Computed values

cubic YIn$_{3}$N$_{4}$ in Pm$\bar{3}$m
functional: DFT-LDA
remark: doubtful
D(E) averaged from about 0.2 eV below to about 0.2 eV above E$_{F}$: 0.028 states/eV per atom